Calculated properties

compound; symmetry; system; theory; remark; result
rhombohedral Si2B3O6N; R32, #155; -; GW (G0W0 from r2SCAN); -; calculated band gap 8.22 eV
tetragonal NiMgO2; P4/mmm, #123; temperature: 300, grain: 20; Boltzmann equation in r2SCAN+U; without scattering by spins; "average lattice thermal conductivity at 300 K from the Boltzmann transport equation with r2SCAN+U 45.35 W/mK; smallest principal value of the lattice thermal conductivity tensor at 300 K from the Boltzmann transport equation with r²SCAN+U 42.57 W/mK; ratio of κ_ph along the most conductive direction to that along the least conductive (300 K, Boltzmann equation, r²SCAN+U) 1.10; r2SCAN+U direction-averaged lattice thermal conductivity κ_L for 20 nm grains at 300 K 11.4 W/mK"
cubic SnPtLu; F-43m, #216; (110)-oriented surface; DFT (LDA); -; workfunction 4.08 eV
rhombohedral InHgPSe; R3m, #160; -; r2SCAN+rVV10; -; K_0 62 GPa
orthorhombic CoGe2; Cmce, #64; (210)-oriented surface, no spin; DFT (r2SCAN); -; E_surf 1.21 J/m^2
triclinic Ga3OCl5; P-1, #2; -; DFT (r2SCAN); -; "density 2.78 g/cc; energy relative to competing phases 29 meV per atom; cohesive energy 3.35 eV per atom"
SiSe; Cmc21; -; r2SCAN+rVV10; -; K_0 30 GPa
AgCu2TaTe4; P-42m; temperature: 600, bands: hse06, carriers: electrons, doping: 19; AMSET without the carriers' screening of phonons (r2SCAN's bands fitted to HSE06's, with spin-orbit coupling); -; "n-type carrier mobility at 600 K computed with AMSET 26 cm2/V·s; AMSET-calculated n-type mobility at 600 K along the axis with the second-highest mobility 29 cm2/V·s; Fröhlich scattering fraction for electrons in the impurity-free crystal at 600 K 80 %; polar optical phonon scattering rate of electrons in the pure crystal at 600 K 37.7 per ps; AMSET-calculated mobility at 600 K for an electron concentration of 10¹⁹ cm⁻³ 17 cm2/V·s; electrical conductivity at an electron concentration of 10¹⁹ cm⁻³ and 600 K (AMSET) 28 S/cm"
orthorhombic Cs7Cu7O16; Cmcm, #63; -; r2SCAN+U; -; enthalpy of formation -1.01 eV per atom
monoclinic CuNaO2; C2/m, #12; temperature: 300, grain: 50; Boltzmann equation in PET-MAD, on a structure that the potential relaxed and DFT didn't; -; "MLIP-BTE fraction of phonon thermal conductivity arising from intermode tunneling at 300 K 1.52 %; 4ph share of the total scattering rate of heat-carrying phonons at 300 K (phonon BTE with an ML potential) 13.6 %; phonon MFP at 50% of cumulative κ_L at 300 K from the Boltzmann transport equation with an MLIP 26.3 nm; a-axis lattice thermal conductivity at 300 K (BTE, machine-learned potential) 5.95 W/mK; bb component of the lattice thermal conductivity tensor at 300 K (BTE with MLIP force constants) 35.14 W/mK; lattice thermal conductivity κ_L in the c direction at 300 K from the phonon BTE with a machine learning interatomic potential 7.75 W/mK"
Ta2SbAs; P-6m2; -; HSE06, intrinsic part, bands filled at 300 K; -; "intrinsic spin Hall conductivity calculated with HSE06 -349 ħ/e S/cm; SHC for spin along the spin-current direction (HSE06) 35 ħ/e S/cm"
RbAg2TaTe4; Pna21; -; DFT (r2SCAN); -; "G-modulus 6 GPa; Young's modulus (Y) 16 GPa"
rhombohedral Ca7Si16O39; R3, #146; -; DFT (r2SCAN); -; "density 2.32 g/cc; energy relative to competing phases 58 meV per atom; cohesive energy 6.33 eV per atom"
tetragonal Al2Ga2Sb3As; P-4m2, #115; (100)-oriented surface; DFT (r2SCAN); -; E_surf 0.62 J/m^2
tetragonal SnCd2SiAs4; I-4, #82; (211)-oriented surface; r2SCAN+rVV10; -; E_surf 0.79 J/m^2
tetragonal TcZrHf2O; P4/mmm, #123; -; DFT-PBEsol; -; total magnetic moment per atom 0.00 μ_B/atom